## fluorinated (-111) facet of m-HfO2 carrying 18.3 F per nm², one impact of a neutral 25 eV Cl atom, polar angle 0°, aim 0.1 Å from highest Hf, trajectory clearing F at 1.8 Å above the top by 0.54 Å and Hf at the top by 0.10 Å, T_slab = 0 K, depth origin at the host's highest atom, positive downward
r2SCAN molecular dynamics results
remark: one trajectory, not a mean
E_kin,proj(t = 35 fs): 6.05 eV
E_kin,proj(t = 48.3 fs): 3.41 eV
E_kin,proj(t = 79.5 fs): 2.08 eV
E_kin,proj(t = 123.1 fs): 1.28 eV
E_kin,proj(t = 149 fs): 1.11 eV
E_kin,proj(t = 221 fs): 0.17 eV

## (0001) surface of 4H-SiC with every top-layer Si capped by a single H, one impact of a neutral 25 eV Ar atom, polar angle 0°, aim 0.1 Å from highest Si, trajectory clearing H at 1.5 Å above the top by 0.10 Å and Si at the top by 0.10 Å, T_slab = 0 K, depth origin at the host's highest atom, positive downward
r2SCAN molecular dynamics results
remark: one trajectory, not a mean
E_kin,proj(t = 35.6 fs): 7.78 eV
E_kin,proj(t = 49.9 fs): 1.19 eV
E_kin,proj(t = 103.9 fs): 3.28 eV
E_kin,proj(t = 133.9 fs): 3.68 eV
E_kin,proj(t = 148.4 fs): 3.80 eV
E_kin,proj(t = 177 fs): 3.90 eV

## Ge(100)-(2×1), with one Cl on each dimer atom, one impact of a neutral 25 eV Ar atom, incident along the normal, aimed at a point 0.1 Å from the highest atom, which is Cl, on a line that passes 0.10 Å from Cl 2.0 Å above the top and 0.69 Å from Ge at the top, slab at 0 K, depths below the host's highest atom, negative above it
r2SCAN molecular dynamics results
remark: one trajectory, not a mean
E_kin,proj(t = 1.2 fs): 25.01 eV
E_kin,proj(t = 7.1 fs): 24.94 eV
E_kin,proj(t = 13 fs): 23.96 eV
E_kin,proj(t = 19.3 fs): 17.63 eV
E_kin,proj(t = 25.9 fs): 4.03 eV
E_kin,proj(t = 40.2 fs): 0.56 eV

## (100) face of TiN with no adsorbed species, one impact of a neutral 25 eV Cl atom, at normal incidence, aim 0.1 Å from the highest Ti, passing 0.10 Å from Ti at depth 0.2 Å and 0.10 Å from N at depth 2.2 Å, slab at T = 0 K, depths relative to the highest host atom (positive below, negative above)
r2SCAN molecular dynamics results
remark: one trajectory, not a mean
E_kin,proj(t = 44.7 fs): 4.36 eV

## WSe2 (monolayer), one impact of a neutral 50 eV Ar atom, impact along the surface normal, target point offset 0.1 Å from the center of the largest top-layer opening, initial lateral distances 1.81 and 1.94 Å to top Se atoms, substrate temperature 0 K, depths referenced to the highest host atom, positive inward
r2SCAN molecular dynamics results
remark: one trajectory, not a mean
E_kin,proj(t = 0.8 fs): 50.02 eV
E_kin,proj(t = 5 fs): 49.90 eV
E_kin,proj(t = 9.2 fs): 49.08 eV
E_kin,proj(t = 13.5 fs): 45.92 eV
E_kin,proj(t = 18 fs): 38.37 eV
E_kin,proj(t = 19.9 fs): 34.41 eV

## Mo(110), with half a layer of O in threefold hollows (2×1), one impact of a neutral 50 eV Ar atom, incident at 75° from the normal, on a line that passes 1.77 Å from O 1.1 Å above the top and 0.94 Å from O 1.1 Å above the top, slab at 0 K, depths below the host's highest atom, negative above it
r2SCAN molecular dynamics results
remark: one trajectory, not a mean
E_kin,proj(t = 153.8 fs): 43.71 eV